Computed values

alpha-cristobalite SiO2 (101) surface carrying 4.9 × 10¹⁴ single silanols/cm², band of the Si-O stretch of OH bonded to Si (mixed with the motion of the slab's own bonds; 3 modes per cell) at the reacting site after the step O-HfCl3* + O → O-HfOCl2* + Cl (earlier: HfCl4 binds at O-H and loses Cl as HCl), cell area 1.6 nm²
functional: PBEsol
remark: the product may have lower forms
mean length of the stretching bonds: 1.621 Å